r2SCAN+D4 gives chalcopyrite silver gallium disulfide a total (electronic + ionic) dielectric constant of 9. Measurements on it find a static permittivity of 8.37 (chalcopyrite). revPBE gives TmFeO3 (Pnma) a total (electronic + ionic) dielectric constant of 54.